Computed values

Calculations on Ca-substituted CaTiO3 perovskite (1 Ca replacing Ti, 1 O vacancy, 8-f.u. cell) (minimum-energy configuration among those sampled, fully optimized, P1 symmetry, a ≤ b ≤ c in pseudocubic notation) with DFT (LDA) (remark: not checked against measurements; includes local shifts around the defects) yield a mean polar displacement of Ti along a of 0.060 Å, a mean polar displacement of Ti along b of 0.001 Å and a mean polar displacement of Ti along c of 0.031 Å.
Calculations on anatase TiO2 co-doped with 1 Lu substituting for Ti and 1 interstitial H per 8 formula units (stress-free Cm phase, most stable arrangement tested, ideal anatase frame with a ≤ b) with DFT-PBEsol (remark: not checked against measurements; includes local shifts around the defects) yield a mean polar displacement of Ti along a of 0.000 Å, a mean polar displacement of Ti along b of 0.037 Å and a mean polar displacement of Ti along c of 0.027 Å.
Calculations on an anatase cell of 12 TiO2 units in which gadolinium replaces 2 of the titanium atoms and 1 oxygen atom is missing (lowest-energy configuration found, zero stress, space group P1, axes of the ideal anatase cell with a ≤ b) with r²SCAN+rVV10 (remark: not checked against measurements; the anatase cell is partly reconstructed; an anion lies between two sites, so this means little; includes local shifts around the defects) yield a mean polar displacement of Ti along a of 0.042 Å, a mean polar displacement of Ti along b of 0.059 Å, a mean polar displacement of Ti along c of 0.106 Å and an ionic polarization from formal charges of 22.3 μC/cm².
With DFT-PBEsol, we obtain for TiO2:Si (rutile, 1 Si_Ti in 8 f.u.) ((001) film, +2% epitaxial strain, C2 phase, parent rutile axes a ≤ b) (remark: not checked against measurements; functionals disagree on how polar it is; undoped rutile TiO2 comes out much too soft; includes local shifts around the defects) a mean polar displacement of Ti along a of 0.002 Å, a mean polar displacement of Ti along b of 0.002 Å and a mean polar displacement of Ti along c of 0.000 Å.
With r²SCAN+rVV10, we obtain for anatase TiO2 co-doped with 1 Ba substituting for Ti and 2 interstitial H per 16 formula units (lowest-energy configuration found, zero stress, space group C2, axes of the ideal anatase cell with a ≤ b) (remark: not checked against measurements; includes local shifts around the defects) a mean polar displacement of Ti along a of 0.024 Å, a mean polar displacement of Ti along b of 0.024 Å, a mean polar displacement of Ti along c of 0.000 Å and an ionic polarization from formal charges of 2.5 μC/cm².
With DFT (LDA), we obtain for rutile TiO2 with 4 Al_Ti and 2 V_O per 8-f.u. cell (lowest-energy arrangement identified, zero stress, space group P1, ideal rutile cell setting with a ≤ b) (remark: not checked against measurements; the rutile cell is probably only metastable; undoped rutile TiO2 comes out much too soft; includes local shifts around the defects) a mean polar displacement of Ti along a of 0.046 Å, a mean polar displacement of Ti along b of 0.075 Å, a mean polar displacement of Ti along c of 0.070 Å and an ionic polarization from formal charges of 9.9 μC/cm².
With DFT-PBEsol, we obtain for Hf-doped SrTiO3 perovskite (1 Hf replacing Ti per 4 f.u.) (pseudomorphic (001) layer, equibiaxial strain 0%, crystal symmetry P1, pseudocubic axis convention a ≤ b) (remark: not checked against measurements; for one orientation of the dopants; omits the quantum motion that keeps real SrTiO3 non-polar; includes local shifts around the defects) a mean polar displacement of Ti along a of 0.060 Å, a mean polar displacement of Ti along b of 0.058 Å and a mean polar displacement of Ti along c of 0.085 Å.
Calculations on SrTiO3 (perovskite, 8 f.u.) with 1 N-for-O and 1 F-for-O substitutions (minimum-energy configuration among those sampled, fully optimized, P1 symmetry, a ≤ b ≤ c in pseudocubic notation) with r²SCAN+rVV10 (remark: not checked against measurements; functionals disagree on how polar it is; its symmetry isn't settled; omits the quantum motion that keeps real SrTiO3 non-polar; includes local shifts around the defects) yield a mean polar displacement of Ti along a of 0.014 Å, a mean polar displacement of Ti along b of 0.007 Å and a mean polar displacement of Ti along c of 0.062 Å.
With r²SCAN+rVV10, we obtain for the rutile modification of TiO2 ((100) film at +3% biaxial strain, space group Pnn2, the ideal rutile cell's axes) (remark: not checked against measurements; undoped rutile TiO2 comes out much too soft) a mean polar displacement of Ti along a of 0.000 Å, a mean polar displacement of Ti along b of 0.000 Å and a mean polar displacement of Ti along c of 0.126 Å.
Calculations on TiO2:Zr (rutile, 1 Zr_Ti in 8 f.u.) ((110) layer lattice-matched to SnO2 by in-plane strain, Cm symmetry, axes labeled as in ideal rutile with a no longer than b) with DFT (LDA) (remark: not checked against measurements; functionals give different space groups; for one orientation of the dopants; undoped rutile TiO2 comes out much too soft; includes local shifts around the defects) yield a mean polar displacement of Ti along a of 0.015 Å, a mean polar displacement of Ti along b of 0.015 Å and a mean polar displacement of Ti along c of 0.155 Å.
Calculations on Zr-doped CaTiO3 perovskite (1 Zr replacing Ti per 8 f.u.) (stress-free, space group P1, pseudocubic axes a ≤ b ≤ c) with DFT (LDA) (remark: not checked against measurements; includes local shifts around the defects) yield a mean polar displacement of Ti along a of 0.001 Å, a mean polar displacement of Ti along b of 0.022 Å and a mean polar displacement of Ti along c of 0.031 Å.
Calculations on TiO2:Al (rutile, 2 Al_Ti + 1 V_O in 16 f.u.) (lowest-energy configuration found, (101) film coherently strained to SnO2, space group P1, ideal rutile axes) with DFT-PBEsol (remark: not checked against measurements; the rutile cell can't hold a distortion that may lower it; for one orientation of the dopants; undoped rutile TiO2 comes out much too soft; includes local shifts around the defects) yield a mean polar displacement of Ti along a of 0.040 Å, a mean polar displacement of Ti along b of 0.037 Å and a mean polar displacement of Ti along c of 0.073 Å.